Calculated properties

O vacancy in a-In₂O₃ (180-atom supercell, sample 4, EF at the CBM, referenced to ½O₂) was studied in DD-PBE0 (remark: a learned potential made the glass; not checked against measurements), where its E_form (q = +2, most stable site) equals 1.45 eV. H_i in a-In-Sn-O (In:Sn = 9:1) (153-atom supercell, sample 1, EF at the CBM, referenced to ½H₂) was studied in HSE06 (relaxed in HSE06) (remark: a learned potential made the glass; not checked against measurements), where its E_form (q = +1, most stable site) equals -1.73 eV and its formation energy at the most stable site in charge state -1 (hydride only at charge -1) equals 1.43 eV. interstitial H in amorphous In-Si oxide (In:Si = 14:1) (152-atom sample no. 1, Fermi level at the conduction band minimum, against ½H2) was studied in HSE06 (remark: a learned potential made the glass; not checked against measurements), where its E_form (q = +1, most stable site) equals -1.44 eV, its formation energy at the most stable site in charge state -1 (hydride only at charge -1) equals 0.99 eV and its E_form at the most stable site (OH beside 2 trapped e⁻, q = -1) equals 1.24 eV. H_i in a-In-W-O (In:W = 5:1) (165-atom supercell, sample 4, EF at the CBM, referenced to ½H₂) was studied in r2SCAN (remark: a learned potential made the glass; not checked against measurements), where its E_form (q = +1, most stable site) equals -1.08 eV and its formation energy at the most stable site in charge state -1 (hydride only at charge -1) equals 0.73 eV. H_i in a-In-Mg-O (In:Mg = 5:1) (145-atom supercell, sample 4, EF at the CBM, referenced to ½H₂) was studied in HISS (remark: a learned potential made the glass; not checked against measurements; includes a lasting rearrangement of the glass), where its E_form at the most stable site (OH beside 2 trapped e⁻, q = -1) equals 0.04 eV. H at an interstitial site in amorphous In-Sn-Zn oxide (In:Sn:Zn = 4:1:1 at. ratio) (150-atom supercell, sample 4, EF at the CBM, referenced to ½H₂) was studied in r2SCAN (remark: a learned potential made the glass; not checked against measurements; the trap may ionise in a larger cell; includes a lasting rearrangement of the glass), where its E_form at the most stable site (OH beside 2 trapped e⁻, q = -1) equals 0.71 eV. Within HSE06 (relaxed in HSE06), interstitial H in amorphous In-Ti oxide (In:Ti = 5:1) (155-atom sample no. 3, Fermi level at the conduction band minimum, against ½H2) (remark: a learned potential made the glass; not checked against measurements) is found to have an E_form (q = +1, most stable site) of -1.03 eV, a formation energy at the most stable site in charge state -1 (hydride only at charge -1) of 0.75 eV and an E_form at the most stable site (OH beside 2 trapped e⁻, q = -1) of -0.08 eV. an O vacancy in amorphous In-Zn oxide (In:Zn = 5:1) (174-atom sample no. 5, Fermi level at the conduction band minimum, against ½O2) was studied in HISS (remark: a learned potential made the glass; not checked against measurements; corrected for the glass's own relaxation), where its E_form (q = +2, most stable site) equals 1.81 eV. Within r2SCAN, interstitial H in amorphous Sn-Zn oxide (Sn:Zn = 1:2) (154-atom sample no. 4, Fermi level at the conduction band minimum, against ½H2) (remark: a learned potential made the glass; not checked against measurements; includes a lasting rearrangement of the glass) is found to have an E_form at the most stable site (OH beside 2 trapped e⁻, q = -1) of 0.49 eV. O-vacancy defect in a-In-Ga-Zn-O of metal composition In:Ga:Zn = 2:1:1 (atomic) (171-atom supercell, sample 2, EF at the CBM, referenced to ½O₂) was studied in HSE06 (relaxed in HSE06) (remark: a learned potential made the glass; not checked against measurements), where its E_form (q = +2, most stable site) equals 1.74 eV. Within HISS, an O vacancy in amorphous In-Ga-Zn oxide (In:Ga:Zn = 4:1:1) (174-atom sample no. 6, Fermi level at the conduction band minimum, against ½O2) (remark: a learned potential made the glass; not checked against measurements) is found to have an E_form (q = +2, most stable site) of 2.00 eV. Within HSE06 (relaxed in HSE06), H_i in a-Sn-Zn-O (Sn:Zn = 1:1) (155-atom supercell, sample 5, EF at the CBM, referenced to ½H₂) (remark: a learned potential made the glass; not checked against measurements; includes a lasting rearrangement of the glass) is found to have an E_form at the most stable site (OH beside 2 trapped e⁻, q = -1) of 0.15 eV.